formula & system & method & remark & result \\
\hline
(-111)-oriented monoclinic HfO2 with a hydroxylated surface holding 2.3 terminal OH, 2.3 bridged OH and 2.3 H2O per square nanometre & O atom (bonded to H and C; accepting an H bond from O, donating 2 H bonds to O) of intact adsorbed acetylacetone (enol), coverage 0.76 × 10¹⁴ cm⁻² & r²SCAN ΔSCF on r²SCAN+rVV10 geometries & its lab check passed, but had no case like this; at best metastable, as a reacted form is lower & E_B(O 1s) (adsorbate-free surface E_vac = 0, calibrated to one experimental line) 539.18 eV; O 1s relative binding energy (substrate line set to zero) 4.44 eV; initial-state part of BE(O 1s) − BE(substrate O 1s) 3.11 eV; final-state (screening) contribution to the O 1s binding energy shift from the substrate line 1.33 eV \\
Ge(100)(2×1) with 0.5 ML OH and 0.5 ML H paired on each dimer, with OH confined to one side of the row & surface O atom (bonded to Ge, and to Si of the adsorbate; level with the adsorbate-free surface's top heavy atom) beside the adsorbed product of the step O-H* + SiH2(NEt2)2 → O-SiH2(NEt2)* + HNEt2, coverage 0.78 × 10¹⁴ cm⁻² & PBEsol ΔSCF on r²SCAN+rVV10 geometries & its lab check passed, but had no case like this; the product may have lower forms & E_B(O 1s) (adsorbate-free surface E_vac = 0, calibrated to one experimental line) 535.72 eV \\
orthorhombic Hf0.5Zr0.5O2 between W(001) electrodes & O atom (bonded to 2 W at 2.05 to 2.18 Å and 2 Hf at 2.14 to 2.21 Å; 3.9 Å from the defect's centre; 1.6 Å into the orthorhombic Hf0.5Zr0.5O2 from the electrode's outer plane that the polarization points towards) at F on O's site (2.1 Å into the orthorhombic Hf0.5Zr0.5O2 from the electrode's outer plane that the polarization points towards) in a stack & PBEsol ΔSCF on r²SCAN geometries & atoms' shifts narrowly missed their lab check; one small model of the interface; the oxide's binding energies are probably too high & O 1s XPS peak position in binding energy (E_F = 0, calibrated to one measured peak) 531.41 eV \\
SiO2(101) (α-cristobalite, single SiOH: 4.9 nm⁻²) & O atom (in ClHO2V; bonded to V) of the adsorbed product of the step O-VOCl2* + H2O → O-VOCl(OH)* + HCl (earlier: VOCl3 binds at O-H and loses Cl as HCl), coverage 0.61 × 10¹⁴ cm⁻² & r²SCAN ΔSCF on r²SCAN+rVV10 geometries & its lab check passed, but had no case like this; the product may have lower forms & E_B(O 1s) (adsorbate-free surface E_vac = 0, calibrated to one experimental line) 537.17 eV; O 1s relative binding energy (substrate line set to zero) -0.80 eV; initial-state part of BE(O 1s) − BE(substrate O 1s) 0.50 eV; final-state (screening) contribution to the O 1s binding energy shift from the substrate line -1.30 eV \\